Computed values

Calculations on rhombohedral Bi₃GaSe₆ [R3m, rhombohedral] with r2SCAN+D3(BJ) yield a mean electron effective mass of 0.26 m_e.
Calculations on tetragonal RuAl (ruthenium aluminide) [I4₁/amd, tetragonal] (lattice parameters set to RuPt values) with DFT-HSE06 yield a density of states within about 0.2 eV of the Fermi level of 0.813 states/eV per atom and a mean Fermi velocity of 3.518 10⁵ m/s.
Calculations on hexagonal Mn₂Ge [P6₃/mmc, hexagonal] (under +4.5% shear between [0001] and [112̄0]) with HISS (remark: doubtful) yield an energy relative to the unstrained cell of 2.550 meV/atom and a shear stress of 1.002 GPa.
With DFT-r2SCAN, we obtain for CdRhNiSn [F-43m] a density of states within about 0.2 eV of the Fermi level of 0.631 states/eV per atom and a mean Fermi velocity of 5.409 10⁵ m/s.